First-principles data

At the vdW-DF-C09 level, a neutral Bi-on-Au antisite (site 2 of 4) in Au8Cu4Bi [C2/m] (26-atom cell, from the pure elements) (remark: doubtful: it includes the strain energy of another functional's geometry) shows an E_form of 0.28 eV. According to DFT (PBEsol), orthorhombic NbTa₆W₂ [No. 71] has a DOS near EF (about ±0.4 eV) of 1.057 states/eV per atom and a mixing energy relative to NbW₈ and NbTa₈ in the I4/mmm structure of -40.77 meV per atom.